Computed values

Cl incorporated on the C sublattice neighboring Sc incorporated on the Si sublattice in 4H-CSi (4H polytype, charge +1, spin 1/2, on the quasi-cubic site of C and the quasi-cubic site of Si, about Cs symmetry, nucleus: Cl with 3 Si at 2.24 to 2.53 Å and 1 Sc at 2.49 Å, part of the defect, 2.53 Å from the atom with the most spin) was studied in DD-PBE0 on HSE06 geometries (remark: the sign means little, as η is near 1), where its quadrupole coupling eQVzz/h of ³⁵Cl equals 15.6 MHz.